Relaxed structures from a DFT study of these cases:
- RuO4 adsorbed on a full inhibitor layer of 1-hexyne (bound by BuCCH → C6H9* + ½ H2; 6.3 per nm²) on bare Ru(0001)
- the reaction [C6H8]H* + RuO4 → [C6H8]ORuO2(OH)* at a full inhibitor layer of 1-hexyne (bound by BuCCH → C6H9* + ½ H2; 6.3 per nm²) on bare Ru(0001)
- the reaction RuO4 → RuO3* + O* at a full inhibitor layer of 1-hexyne (bound by BuCCH → C6H9* + ½ H2; 6.3 per nm²) on bare Ru(0001)
- RuO4 adsorbed on a full inhibitor layer of 1-hexyne (bound by BuCCH → C6H9* + ½ H2; 6.3 per nm²), less one molecule per cell, on bare Ru(0001)
- the reaction [C6H9]* + RuO4 → [C6H9]O2RuO2* at a full inhibitor layer of 1-hexyne (bound by BuCCH → C6H9* + ½ H2; 6.3 per nm²), less one molecule per cell, on bare Ru(0001)
- the reaction RuO4 → RuO4* (between the inhibitors) at a full inhibitor layer of 1-hexyne (bound by BuCCH → C6H9* + ½ H2; 6.3 per nm²), less one molecule per cell, on bare Ru(0001)
- the reaction RuO4 → RuO3* + O* at a full inhibitor layer of 1-hexyne (bound by BuCCH → C6H9* + ½ H2; 6.3 per nm²), less one molecule per cell, on bare Ru(0001)

They can include metastable forms and reference structures, such as a clean host or a free molecule. Learned potentials proposed many of the starting structures, and made any amorphous part.

A slab (C60H90O4Ru101), relaxed in r2SCAN+rVV10 with the first 50 atoms held:
255
Lattice="13.485 0 0 -6.7425 11.6784 0 0 0 30" pbc="T T F"
Ru 0 1.557 6
Ru 2.697 1.557 6
Ru 5.394 1.557 6
Ru 8.091 1.557 6
Ru 10.788 1.557 6
Ru -1.349 3.893 6
Ru 1.348 3.893 6
Ru 4.045 3.893 6
Ru 6.742 3.893 6
Ru 9.439 3.893 6
Ru -2.697 6.229 6
Ru 0 6.229 6
Ru 2.697 6.229 6
Ru 5.394 6.229 6
Ru 8.091 6.229 6
Ru -4.046 8.564 6
Ru -1.349 8.564 6
Ru 1.348 8.564 6
Ru 4.045 8.564 6
Ru 6.742 8.564 6
Ru -5.394 10.9 6
Ru -2.697 10.9 6
Ru 0 10.9 6
Ru 2.697 10.9 6
Ru 5.394 10.9 6
Ru 1.348 0.779 8.126
Ru 4.045 0.779 8.126
Ru 6.742 0.779 8.126
Ru 9.439 0.779 8.126
Ru 12.136 0.779 8.126
Ru 0 3.114 8.126
Ru 2.697 3.114 8.126
Ru 5.394 3.114 8.126
Ru 8.091 3.114 8.126
Ru 10.788 3.114 8.126
Ru -1.349 5.45 8.126
Ru 1.348 5.45 8.126
Ru 4.045 5.45 8.126
Ru 6.742 5.45 8.126
Ru 9.439 5.45 8.126
Ru -2.697 7.786 8.126
Ru 0 7.786 8.126
Ru 2.697 7.786 8.126
Ru 5.394 7.786 8.126
Ru 8.091 7.786 8.126
Ru -4.046 10.121 8.126
Ru -1.349 10.121 8.126
Ru 1.348 10.121 8.126
Ru 4.045 10.121 8.126
Ru 6.742 10.121 8.126
Ru 0.01 1.559 10.23
Ru 5.402 1.563 10.216
Ru 10.772 1.553 10.218
Ru 1.332 3.898 10.224
Ru 4.052 3.899 10.21
Ru 9.452 3.897 10.237
Ru -2.696 6.232 10.213
Ru 2.708 6.236 10.221
Ru 5.406 6.225 10.192
Ru 8.077 6.223 10.228
Ru -0.009 6.276 10.243
Ru -4.049 8.556 10.217
Ru -1.339 8.562 10.214
Ru 1.344 8.562 10.233
Ru -5.388 10.916 10.212
Ru -2.686 10.908 10.195
Ru 5.396 10.889 10.244
Ru 8.088 1.537 10.26
Ru 2.679 1.559 10.251
Ru -1.346 3.905 10.259
Ru 6.744 3.919 10.272
Ru 4.064 8.558 10.26
Ru 6.727 8.556 10.274
Ru 0.012 10.931 10.261
Ru 2.703 10.934 10.263
Ru 4.052 0.723 12.289
Ru 12.114 0.744 12.313
Ru -1.396 5.409 12.336
Ru 4.081 5.422 12.297
Ru 9.433 5.398 12.315
Ru 1.364 5.453 12.291
Ru -2.666 7.739 12.314
Ru 2.651 7.734 12.322
Ru -3.994 10.054 12.284
Ru -1.38 10.113 12.307
Ru 1.413 0.751 12.422
Ru 2.736 3.084 12.361
Ru 5.353 3.113 12.35
Ru 8.107 3.113 12.351
Ru 0.01 3.166 12.391
Ru 10.785 3.16 12.379
Ru 8.129 7.843 12.374
Ru 1.385 10.106 12.357
Ru 4.075 10.08 12.364
Ru 6.766 10.08 12.443
Ru 9.364 0.698 12.458
Ru 6.699 0.673 12.592
Ru 6.754 5.34 12.565
Ru -0.001 7.695 12.593
Ru 5.349 7.845 12.585
O 10.788 1.526 13.602
O -0.04 1.551 13.585
C 5.203 1.756 13.728
C 1.454 4.115 13.683
C 5.271 6.291 13.722
C 8.26 6.46 13.688
C -1.492 8.824 13.714
C -5.167 10.946 13.679
C 8.08 1.806 13.769
C 1.496 8.774 13.761
C -1.605 4.249 13.977
C 5.39 10.315 13.992
C -5.138 9.664 14.094
C 5.035 0.508 14.169
C 8.087 0.534 14.214
C 5.217 5.033 14.167
C 8.331 5.211 14.163
C 1.522 7.49 14.16
C -1.613 7.584 14.197
C 2.119 3.163 14.309
C 5.043 9.007 14.26
Ru 12.116 0.341 14.982
C -1.688 3.787 15.128
H -2.764 10.711 15.19
H 4.161 3.661 15.316
C 5.071 4.249 15.424
H 0.898 5.907 15.409
H 2.597 6.176 15.396
C 1.64 6.71 15.423
H -4.431 8.133 15.359
C -5.149 8.956 15.411
C -1.929 11.383 15.398
H 1.459 1.573 15.452
H 5.865 3.497 15.459
H 9.424 4.012 15.484
C 8.479 4.564 15.493
H -2.604 6.294 15.528
H 3.821 7.802 15.503
H 7.362 8.463 15.496
H -1.08 10.711 15.52
H 0.604 10.734 15.542
H 2.321 10.906 15.518
C 1.396 11.485 15.504
C 2.119 2.447 15.569
H 7.712 3.796 15.616
C -1.758 6.985 15.55
C 4.748 8.369 15.589
H 3.111 2.038 15.74
H 5.515 7.59 15.694
H -0.898 6.341 15.752
O 10.722 0.242 15.97
O 0.044 0.313 15.971
H 10.804 2.478 16.378
C -1.774 3.098 16.393
H 8.755 1.582 16.547
H -0.944 2.385 16.49
H 0.696 3.743 16.511
H 7.633 6.262 16.533
H -2.862 8.534 16.566
H -1.142 8.771 16.6
C -4.925 9.822 16.643
H -5.576 10.694 16.58
C 4.567 0.471 16.703
C 8.097 0.727 16.727
H 5.064 1.444 16.675
C 5.011 5.008 16.745
C 8.444 5.541 16.672
H 4.17 5.705 16.734
H 9.356 6.145 16.677
C 1.516 7.52 16.714
C -1.918 8.005 16.683
H 0.561 8.046 16.724
H -3.905 10.207 16.661
H 3.499 0.662 16.797
C 1.655 3.283 16.758
H 2.279 8.301 16.751
H 7.089 1.137 16.852
H 2.346 4.115 16.909
H 5.901 5.622 16.879
C 4.762 9.211 16.857
H 3.905 9.887 16.879
H 5.643 9.86 16.871
H -2.604 4.69 17.574
C -1.8 3.961 17.654
H -0.875 4.537 17.731
H 3.976 3.433 17.792
H 0.714 1.744 17.921
H 5.702 3.325 17.889
C 4.873 4.041 17.919
H 0.849 5.837 17.861
H 2.565 6.061 17.888
C 1.62 6.609 17.932
H 7.285 8.615 17.856
C -5.214 9.077 17.933
H -2.283 10.422 17.949
H -0.693 11.13 17.89
C -1.756 11.376 17.942
H 2.882 11.506 17.908
C 8.553 0.018 18
C 1.55 2.442 18.027
H 7.356 4.249 17.984
C 8.282 4.824 18.007
H 2.439 1.811 18.103
H 9.074 4.078 18.123
H -2.662 6.601 18.116
H -0.935 6.743 18.102
C -1.853 7.33 18.05
H 3.898 7.664 18.077
H 5.63 7.677 18.104
H -4.512 8.248 18.065
C 4.755 8.337 18.105
H 1.333 10.709 18.075
H 10.606 2.477 18.763
C 11.498 3.099 18.895
H -1.153 2.396 18.977
H -5.892 10.82 19.016
H 7.494 6.521 19.11
C -5.184 9.996 19.146
C 4.683 0.448 19.233
H 5.159 1.43 19.243
H 8.682 1.833 19.179
C 8.268 5.756 19.213
C 8.279 0.821 19.264
C 1.428 3.26 19.305
H 0.584 3.949 19.265
C 4.841 4.729 19.277
H 9.217 6.282 19.334
C 1.515 7.319 19.272
C -1.926 8.239 19.269
H -2.884 8.752 19.341
H -1.147 9.003 19.255
H -4.197 10.441 19.281
H 3.61 0.611 19.354
H 4.001 5.424 19.352
H 0.568 7.848 19.368
H 2.31 8.054 19.4
C 4.727 9.159 19.386
H 3.826 9.776 19.431
H 5.583 9.834 19.434
H 7.21 0.917 19.454
H 2.325 3.857 19.475
H 5.749 5.303 19.452
H 8.733 0.356 20.143
H 4.743 4.002 20.087
H 10.493 4.561 20.143
H 8.075 5.205 20.135
H 1.582 6.608 20.099
H -5.439 9.467 20.067
H -1.71 11.574 20.108
H 1.286 2.616 20.177
C -2.111 3.918 20.172
H -1.798 7.653 20.183
H -1.241 4.564 20.316
H 4.746 8.524 20.275
H 11.29 3.276 21.051

A slab (C60H90O4Ru101, net moment 1.6 μB), relaxed in r2SCAN+rVV10 with the first 50 atoms held:
255
Lattice="13.485 0 0 -6.7425 11.6784 0 0 0 30" pbc="T T F"
Ru 0 1.557 6
Ru 2.697 1.557 6
Ru 5.394 1.557 6
Ru 8.091 1.557 6
Ru 10.788 1.557 6
Ru -1.349 3.893 6
Ru 1.348 3.893 6
Ru 4.045 3.893 6
Ru 6.742 3.893 6
Ru 9.439 3.893 6
Ru -2.697 6.229 6
Ru 0 6.229 6
Ru 2.697 6.229 6
Ru 5.394 6.229 6
Ru 8.091 6.229 6
Ru -4.046 8.564 6
Ru -1.349 8.564 6
Ru 1.348 8.564 6
Ru 4.045 8.564 6
Ru 6.742 8.564 6
Ru -5.394 10.9 6
Ru -2.697 10.9 6
Ru 0 10.9 6
Ru 2.697 10.9 6
Ru 5.394 10.9 6
Ru 1.348 0.779 8.126
Ru 4.045 0.779 8.126
Ru 6.742 0.779 8.126
Ru 9.439 0.779 8.126
Ru 12.136 0.779 8.126
Ru 0 3.114 8.126
Ru 2.697 3.114 8.126
Ru 5.394 3.114 8.126
Ru 8.091 3.114 8.126
Ru 10.788 3.114 8.126
Ru -1.349 5.45 8.126
Ru 1.348 5.45 8.126
Ru 4.045 5.45 8.126
Ru 6.742 5.45 8.126
Ru 9.439 5.45 8.126
Ru -2.697 7.786 8.126
Ru 0 7.786 8.126
Ru 2.697 7.786 8.126
Ru 5.394 7.786 8.126
Ru 8.091 7.786 8.126
Ru -4.046 10.121 8.126
Ru -1.349 10.121 8.126
Ru 1.348 10.121 8.126
Ru 4.045 10.121 8.126
Ru 6.742 10.121 8.126
Ru 0.007 1.561 10.234
Ru 2.681 1.559 10.25
Ru 5.402 1.563 10.216
Ru 10.773 1.554 10.221
Ru 1.333 3.898 10.222
Ru 4.052 3.899 10.209
Ru 9.451 3.897 10.237
Ru -2.696 6.233 10.213
Ru 2.709 6.238 10.22
Ru 5.407 6.225 10.194
Ru 8.078 6.224 10.23
Ru -0.008 6.277 10.243
Ru -4.047 8.557 10.216
Ru -1.339 8.561 10.214
Ru 1.344 8.562 10.232
Ru -5.388 10.916 10.214
Ru -2.686 10.909 10.196
Ru 5.398 10.891 10.244
Ru 8.087 1.538 10.259
Ru -1.345 3.907 10.257
Ru 6.745 3.919 10.272
Ru 4.063 8.556 10.258
Ru 6.726 8.557 10.275
Ru 0.013 10.931 10.26
Ru 2.704 10.934 10.262
Ru 4.051 0.722 12.293
Ru 12.115 0.734 12.324
Ru 5.354 3.112 12.347
Ru -1.395 5.409 12.331
Ru 4.078 5.42 12.299
Ru 9.434 5.396 12.314
Ru 1.368 5.454 12.29
Ru -2.668 7.736 12.316
Ru 2.652 7.735 12.323
Ru -4 10.057 12.286
Ru -1.379 10.113 12.305
Ru 1.42 0.75 12.422
Ru 2.736 3.084 12.359
Ru 8.104 3.113 12.352
Ru 0.007 3.174 12.393
Ru 10.788 3.163 12.377
Ru 8.13 7.834 12.363
Ru 1.386 10.108 12.355
Ru 4.075 10.077 12.36
Ru 9.36 0.698 12.457
Ru 6.776 10.075 12.451
Ru 6.701 0.674 12.589
Ru 6.754 5.342 12.561
Ru -0.002 7.695 12.593
Ru 5.35 7.849 12.569
O 10.783 1.543 13.593
O -0.03 1.558 13.578
C 5.205 1.759 13.728
C 1.458 4.116 13.683
C 5.274 6.303 13.715
C 8.26 6.462 13.692
C -1.494 8.826 13.712
C -5.161 10.961 13.694
C 8.077 1.807 13.771
C 1.494 8.774 13.759
C -1.603 4.256 13.977
C 5.396 10.327 13.983
C -5.132 9.682 14.106
C 5.035 0.513 14.172
C 8.096 0.532 14.211
C 5.208 5.048 14.166
C 8.331 5.21 14.159
C 1.524 7.491 14.159
C -1.608 7.587 14.197
C 2.12 3.165 14.31
C 5.04 9.028 14.254
Ru 12.132 0.385 14.973
C -1.693 3.801 15.131
H -2.736 10.698 15.2
H 4.163 3.663 15.31
C 5.067 4.261 15.421
H 0.901 5.909 15.409
H 2.601 6.178 15.395
C 1.643 6.712 15.422
H -4.421 8.14 15.354
C -5.141 8.96 15.413
C -1.914 11.388 15.404
H 1.464 1.572 15.454
H 5.869 3.517 15.457
H 9.417 4.002 15.479
C 8.475 4.56 15.488
H -2.599 6.301 15.531
H 3.829 7.808 15.492
H 7.371 8.464 15.494
H -1.051 10.735 15.529
H 0.634 10.719 15.538
H 2.349 10.915 15.51
C 1.416 11.48 15.5
C 2.121 2.449 15.57
H 7.704 3.794 15.607
C -1.752 6.99 15.552
C 4.754 8.378 15.581
H 3.114 2.042 15.741
H 5.525 7.602 15.677
H -0.893 6.346 15.755
O 10.761 0.208 15.996
O 0.038 0.323 16.009
H 10.793 2.489 16.375
C -1.783 3.106 16.392
H 8.77 1.574 16.548
H -0.952 2.392 16.487
H 0.695 3.744 16.511
H 7.635 6.258 16.53
H -2.855 8.541 16.567
H -1.134 8.778 16.601
C -4.921 9.823 16.649
H -5.576 10.691 16.59
C 4.569 0.476 16.706
C 8.109 0.72 16.724
H 5.063 1.452 16.68
C 5.001 5.017 16.743
C 8.445 5.535 16.668
H 4.156 5.708 16.733
H 9.358 6.135 16.674
C 1.52 7.522 16.713
C -1.911 8.012 16.684
H 0.566 8.051 16.722
H 2.285 8.302 16.749
H -3.902 10.211 16.666
H 3.5 0.662 16.793
H 7.1 1.131 16.842
C 1.655 3.285 16.758
H 2.345 4.119 16.907
H 5.888 5.637 16.878
C 4.766 9.208 16.857
H 3.906 9.877 16.888
H 5.642 9.864 16.874
H -2.609 4.69 17.588
C -1.804 3.959 17.66
H -0.878 4.534 17.738
H 3.973 3.438 17.791
H 0.719 1.746 17.922
H 5.7 3.332 17.88
C 4.87 4.047 17.915
H 0.85 5.842 17.863
H 2.567 6.063 17.888
C 1.624 6.614 17.932
H 7.295 8.606 17.859
C -5.205 9.071 17.937
H -0.69 11.143 17.898
C -1.755 11.385 17.947
H 2.885 11.496 17.914
C 8.556 0.009 18
C 1.553 2.447 18.029
H 7.351 4.246 17.98
C 8.281 4.815 18.002
H -2.277 10.428 17.953
H 2.444 1.819 18.105
H 9.068 4.064 18.115
H -2.658 6.608 18.114
H -0.93 6.747 18.102
C -1.847 7.335 18.05
H 3.908 7.651 18.068
H 5.641 7.664 18.088
H -4.499 8.245 18.067
C 4.766 8.324 18.097
H 1.333 10.702 18.072
H 10.608 2.462 18.756
C 11.497 3.087 18.894
H -1.15 2.388 18.97
H -5.891 10.809 19.023
H 7.505 6.515 19.108
C 4.678 0.455 19.237
H 5.149 1.441 19.247
H 8.681 1.825 19.18
C 8.275 5.746 19.208
C -5.179 9.989 19.151
C 8.275 0.813 19.262
C 1.428 3.266 19.305
H 0.582 3.951 19.266
C 4.844 4.732 19.275
H 9.227 6.267 19.327
C 1.522 7.328 19.27
C -1.92 8.243 19.27
H -2.878 8.756 19.343
H -1.14 9.007 19.256
H -4.194 10.439 19.286
H 3.604 0.612 19.357
H 7.205 0.912 19.445
H 5.751 5.31 19.445
H 4.002 5.424 19.357
H 0.572 7.849 19.371
H 2.313 8.069 19.389
C 4.742 9.134 19.385
H 3.848 9.762 19.432
H 5.605 9.799 19.443
H 2.323 3.868 19.473
H 8.723 0.348 20.143
H 4.754 4.003 20.083
H 8.081 5.195 20.131
H 1.601 6.62 20.1
H -5.43 9.457 20.071
H -1.711 11.584 20.113
H 1.29 2.623 20.178
C -2.117 3.895 20.177
H 10.484 4.533 20.153
H -1.792 7.656 20.184
H -1.25 4.544 20.327
H 4.749 8.492 20.269
H 11.287 3.245 21.05

A slab (C60H90O4Ru101), relaxed in r2SCAN+rVV10 with the first 50 atoms held:
255
Lattice="13.485 0 0 -6.7425 11.6784 0 0 0 30" pbc="T T F"
Ru 0 1.557 6
Ru 2.697 1.557 6
Ru 5.394 1.557 6
Ru 8.091 1.557 6
Ru 10.788 1.557 6
Ru -1.349 3.893 6
Ru 1.348 3.893 6
Ru 4.045 3.893 6
Ru 6.742 3.893 6
Ru 9.439 3.893 6
Ru -2.697 6.229 6
Ru 0 6.229 6
Ru 2.697 6.229 6
Ru 5.394 6.229 6
Ru 8.091 6.229 6
Ru -4.046 8.564 6
Ru -1.349 8.564 6
Ru 1.348 8.564 6
Ru 4.045 8.564 6
Ru 6.742 8.564 6
Ru -5.394 10.9 6
Ru -2.697 10.9 6
Ru 0 10.9 6
Ru 2.697 10.9 6
Ru 5.394 10.9 6
Ru 1.348 0.779 8.126
Ru 4.045 0.779 8.126
Ru 6.742 0.779 8.126
Ru 9.439 0.779 8.126
Ru 12.136 0.779 8.126
Ru 0 3.114 8.126
Ru 2.697 3.114 8.126
Ru 5.394 3.114 8.126
Ru 8.091 3.114 8.126
Ru 10.788 3.114 8.126
Ru -1.349 5.45 8.126
Ru 1.348 5.45 8.126
Ru 4.045 5.45 8.126
Ru 6.742 5.45 8.126
Ru 9.439 5.45 8.126
Ru -2.697 7.786 8.126
Ru 0 7.786 8.126
Ru 2.697 7.786 8.126
Ru 5.394 7.786 8.126
Ru 8.091 7.786 8.126
Ru -4.046 10.121 8.126
Ru -1.349 10.121 8.126
Ru 1.348 10.121 8.126
Ru 4.045 10.121 8.126
Ru 6.742 10.121 8.126
Ru 8.086 1.547 10.229
Ru 2.7 1.564 10.216
Ru 5.407 1.552 10.219
Ru 10.787 1.559 10.223
Ru -1.337 3.885 10.221
Ru 1.342 3.885 10.225
Ru 4.046 3.897 10.222
Ru 9.445 3.894 10.216
Ru -2.696 6.234 10.209
Ru 2.703 6.233 10.222
Ru 5.404 6.22 10.224
Ru 8.083 6.222 10.22
Ru -4.041 8.57 10.214
Ru -1.336 8.558 10.218
Ru 1.344 8.555 10.225
Ru 4.046 8.568 10.222
Ru -5.403 10.892 10.221
Ru -2.697 10.904 10.213
Ru 2.703 10.904 10.223
Ru 5.403 10.893 10.227
Ru 0 1.589 10.274
Ru 6.75 3.922 10.273
Ru 0.008 6.26 10.268
Ru 6.743 8.596 10.27
Ru 0.006 10.931 10.269
Ru 4.071 0.723 12.303
Ru 9.419 0.715 12.335
Ru 1.386 0.774 12.329
Ru 12.101 0.771 12.343
Ru 2.677 3.054 12.325
Ru 5.366 3.106 12.332
Ru 8.136 3.102 12.343
Ru 10.821 3.059 12.315
Ru 1.389 5.44 12.336
Ru 4.074 5.388 12.327
Ru 9.423 5.394 12.302
Ru -1.379 5.452 12.319
Ru -2.668 7.731 12.306
Ru 2.678 7.723 12.329
Ru 5.363 7.773 12.334
Ru 8.131 7.786 12.327
Ru -4.069 10.066 12.311
Ru -1.381 10.121 12.325
Ru 1.387 10.109 12.335
Ru 4.074 10.06 12.328
Ru 6.74 0.669 12.597
Ru 0.003 3.005 12.607
Ru 6.751 5.339 12.59
Ru -0.002 7.677 12.594
Ru 6.743 10.012 12.6
C 5.227 1.798 13.73
C 1.517 4.132 13.742
C -1.511 4.163 13.722
C 5.241 6.464 13.738
C 8.264 6.474 13.716
C -1.514 8.819 13.723
C 1.51 8.796 13.738
C -5.23 11.148 13.729
C 8.25 1.784 13.75
C 5.227 11.144 13.752
C 5.143 0.528 14.149
C 8.329 5.197 14.13
C 8.279 0.512 14.175
C -1.558 2.9 14.167
C 1.565 2.863 14.172
C 5.206 5.194 14.166
C 1.548 7.525 14.165
C -1.575 7.551 14.153
C -5.17 9.877 14.153
C 5.192 9.871 14.172
H 4.382 3.663 15.348
H 2.377 5.989 15.337
H 4.369 8.318 15.326
H 2.305 10.602 15.321
H 2.469 1.376 15.362
H 10.605 1.952 15.449
H 9.63 4.189 15.418
C 8.587 4.527 15.43
H -2.853 6.512 15.435
C 1.63 6.778 15.449
H -3.895 8.83 15.434
C -4.934 9.181 15.445
H -2.871 11.099 15.385
C -1.852 11.5 15.433
C 1.68 2.127 15.462
C 11.658 2.251 15.477
H 7.999 3.609 15.506
C 5.129 4.454 15.454
H -1.214 5.962 15.515
C -1.817 6.871 15.452
H 7.955 8.265 15.485
C 5.103 9.117 15.451
H -1.217 10.612 15.496
C 1.598 11.424 15.452
H 12.215 1.313 15.556
H 0.765 1.545 15.609
H 6.07 3.913 15.598
H 0.688 6.239 15.59
H 6.051 8.59 15.602
H 0.633 10.93 15.595
H 8.938 6.342 16.537
H 4.37 1.541 16.627
H -2.109 4.09 16.567
C 8.346 5.427 16.637
H -2.189 8.668 16.588
H -4.581 10.952 16.626
C 8.696 0.554 16.7
C 5.054 0.688 16.678
H 9.767 0.757 16.698
H 6.063 1.115 16.703
H 8.193 1.528 16.681
C 1.942 3 16.69
C -1.574 3.143 16.693
H -0.517 3.407 16.742
H 2.964 3.38 16.663
H 1.301 3.888 16.669
C 4.832 5.31 16.687
H 3.784 5.614 16.679
H 7.303 5.749 16.652
H 5.409 6.24 16.651
C 1.929 7.623 16.688
C -1.592 7.755 16.678
H 2.977 7.928 16.678
H -0.552 8.087 16.708
H 1.347 8.55 16.666
C -5.179 10.037 16.685
C 4.776 9.95 16.691
H 3.723 10.236 16.673
H 7.266 10.371 16.705
H 5.343 10.888 16.68
H 9.769 4.46 17.92
C 8.707 4.702 17.922
H 2.179 5.898 17.945
H -3.015 6.749 17.907
H 4.538 8.222 17.945
H -3.786 8.973 17.907
H -1.321 10.664 17.938
H -2.98 11.175 17.899
C -1.957 11.557 17.94
H 2.351 1.323 17.968
H 11.91 1.465 18.036
H 0.685 1.837 17.983
C 1.714 2.214 17.977
H 10.39 2.319 17.951
C 11.471 2.47 17.988
H 4.599 3.602 17.975
H 8.173 3.746 17.974
H 6.199 4.268 17.965
C 5.144 4.552 17.973
H -1.416 6.065 17.993
H 0.572 6.559 17.957
C 1.627 6.843 17.963
C -1.958 7.018 17.96
H 8.086 8.323 17.96
H 6.138 8.899 17.966
C 5.08 9.173 17.966
C -4.837 9.265 17.954
H 2.087 10.51 17.976
H 0.523 11.271 17.972
C 1.592 11.487 17.979
C 4.987 0.66 19.228
C 1.977 3.019 19.242
H 1.419 3.959 19.236
C 4.827 5.331 19.243
C 8.389 5.494 19.173
H 7.353 5.853 19.157
H 5.28 6.326 19.221
C 1.95 7.598 19.244
C -1.696 7.801 19.239
C 4.744 9.926 19.244
C -5.096 10.025 19.247
C 8.694 0.562 19.254
H 5.993 1.082 19.283
H 4.282 1.491 19.299
H 8.259 1.566 19.257
C -1.664 3.241 19.253
H 3.031 3.276 19.343
H -0.59 3.402 19.335
H -2.148 4.22 19.279
H 9.042 6.372 19.259
H -0.642 8.063 19.332
H 1.471 8.581 19.254
H -2.265 8.734 19.263
H 3.67 10.077 19.348
H 7.345 10.328 19.327
H -4.49 10.932 19.308
H 5.215 10.913 19.256
H 9.774 0.675 19.361
H 3.753 5.471 19.37
H 3.022 7.756 19.358
H 4.842 0.029 20.107
H 8.326 0.038 20.138
H 1.687 2.464 20.136
H 11.496 2.703 20.146
H 5.203 4.823 20.134
H 1.603 7.053 20.125
H -1.978 7.226 20.124
H -4.859 9.412 20.12
H 5.088 9.383 20.128
O 8.584 4.637 20.287
H 8.915 3.183 21.82
Ru 8.481 5.487 21.964
O -3.665 6.507 22.115
O 6.88 5.952 22.226
O 8.837 3.754 22.602
